DFT results

RhPt5Zn6 (P2/m, #10), neutral v_Zn defect (next to 7 Pt, 1 Rh and 4 Zn), simulation box of 24 atoms / TM / N(E) within ~0.4 eV of E_F 0.333 states/eV per atom
Pd4Al (P2_13, #198), Ni_Pd defect (site 1 of 2), dopant: Ni, 3.12% / WC / N(E) within ~0.4 eV of E_F 0.722 states/eV per atom
Pt4SSe4Te3 (Cm), neutral S-on-Pt antisite (next to 5 Se and 1 Te), 24-atom cell / HSE06 / N(E) within ~0.4 eV of E_F 0.169 states/eV per atom
TaS2 (tantalum disulfide), sheet / HSE06 / N(E) within ~0.4 eV of E_F 0.388 states/eV per atom